| Compound | Symmetry | System | Method | Remark | E<sub>form</sub> [eV] |
|---|---|---|---|---|---|
| WMo<sub>3</sub>S<sub>4</sub>Se<sub>4</sub> | P3m1 | neutral Se<sub>Mo</sub> (next to 6 S), 36-atom cell, from the pure elements | PBE+D3(BJ) | - | 5.55 |
| LiMgPt<sub>4</sub> | P-6 | neutral Pt<sub>Mg</sub>, 36-atom cell, from the pure elements | PBE | doubtful: it includes the strain energy of another functional's geometry | 1.63 |
| jadeite (NaAlSi<sub>2</sub>O<sub>6</sub>) | C2/c | neutral V<sub>Si</sub>, 40-atom cell, from the pure elements | PBEsol | - | 15.18 |
| Hf3Zr2C2N3 | Cm | neutral C vacancy (next to 5 Hf and 1 Zr), 30-atom cell, from the pure elements | PET-OMat-S (machine-learned potential) | - | 2.06 |
| Hf<sub>3</sub>ZrO<sub>8</sub> | P1 | neutral V<sub>O</sub> (site 2 of 8), 24-atom cell, from the pure elements | LDA | doubtful: it includes the strain energy of another functional's geometry | 7.08 |
| Mo3S4Te2 | - | neutral S vacancy (site 3 of 4) in a sheet, 27-atom cell, from the pure elements | SevenNet-l3i5 (machine-learned potential) | - | 2.81 |
| AlBNP | P-6m2 | neutral B<sub>P</sub>, 48-atom cell, from the pure elements | PBE+D3(BJ) | - | 2.23 |
| hexagonal WNbTe4 | P-6m2 | neutral Nb_i, 24-atom cell, from the pure elements | rev-vdW-DF2 | - | 1.19 |
| Ga5AlN3P3 | P3m1 | neutral Ga vacancy (site 5 of 5), 48-atom cell, from the pure elements | MACE-MPA-0+D3(BJ) (machine-learned potential) | - | 3.66 |
| YBa<sub>2</sub>Cu<sub>3</sub>O<sub>7</sub> | Pmmm | neutral V<sub>Cu</sub> (site 1 of 2), 26-atom cell, from the pure elements | MACE-MPA-0 (machine-learned potential) | - | 1.15 |
| AgCuIn<sub>4</sub> | I422 | neutral V<sub>In</sub>, 24-atom cell, from the pure elements | r²SCAN | - | 0.58 |
| tetragonal silicon disulfide | - | neutral V<sub>S</sub>, 30-atom cell, Si-rich | PBE+D3 | doubtful: it includes the strain energy of another functional's geometry | 1.43 |
| CrNb<sub>3</sub>S<sub>6</sub> | P6<sub>3</sub>22 | neutral N<sub>i</sub>, 40-atom cell, from the pure elements | PBEsol | - | 1.84 |
| MgS | P63mc | neutral Mg vacancy (site 2 of 4), 48-atom cell, Mg-rich | PBE | doubtful: it includes the strain energy of another functional's geometry | 5.96 |
| WMo<sub>3</sub>Se<sub>5</sub>Te<sub>3</sub> | P3m1 | neutral H<sub>i</sub>, 36-atom cell, from the pure elements | LDA | doubtful: it includes the strain energy of another functional's geometry | 0.57 |
| CaN<sub>2</sub> (calcium diazenide) | I4/mmm | neutral V<sub>Ca</sub>, 24-atom cell, N-rich | r²SCAN | - | 0.99 |